{"formula": "a-InGaZnO4 (cooling rate 3 K/ps)", "case": "O atom (bonded to 1 In and 3 Zn; 3.86 Å from the defect) at interstitial H (charge -1; as H on metal; nearest metals In at 1.9 Å, Zn at 1.9 Å, Zn at 2.5 Å, In at 3.2 Å and In at 3.3 Å)", "xc": "HSE06 on r2SCAN geometries", "remark": "such values missed their lab check; a learned potential made the glass; usually not the lowest form at this charge; includes a lasting rearrangement of the glass", "¹⁷O quadrupole coupling C_Q (eQV_zz/h) [MHz]": -2.47}